AlNi (Pm-3m), Sc_Al at the (112) APB, fault vector 1/2[11-1] by RPBE on r²SCAN geometries (remark: not checked against measurements) → segregation energy at the site closest to the fault plane (negative = bound) -0.260 eV